DFT results

Calculations on a surface Mo atom (bonded to 10 Mo, and to Cl and Mo of the adsorbate; 0.1 Å above the adsorbate-free surface's top heavy atom; one of 2 alike) beside the adsorbed product of the step MoCl3* → MoCl2* + Cl* (earlier: MoCl5 dissociates at its bond to Cl, then the fragment gives Cl to the face) on bare Mo(110) slab (coverage 0.89 per nm²) with r²SCAN on r²SCAN+rVV10 geometries (remark: the product may have lower forms) yield an initial-state Bader charge of Mo (no core hole) of 0.18 e and a q_Bader(Mo) with the core hole (hole charge included) of -0.26 e.